GGA-PBEsol run on F diffusion along the coincidence-site-lattice interface between W(110) and N-terminated TiN(111), near-coincidence 14:13 cell, rotated through 0.8°, TiN layer under 0.8% and -2.2% in-plane strain (remark: the same calculation in r2SCAN missed its lab check; an idealized interface; metastable, as the host can rebuild around the defect) finished: segregation energy from its most stable site in bulk W (negative if bound) = -3.24 eV
r²SCAN run on Si at the symmetric Σ9 (221)[1-10] tilt GB in W (bcc), 1.11 solute atoms/nm² (remark: this method missed its lab check) finished: segregation energy from its most stable site in bulk W (negative if bound) (most stable site) = -2.10 eV